Fe2S3 [P-31c] by PBEsol+SOC -> magnetic moment per atom 0.3 Bohr magnetons per atom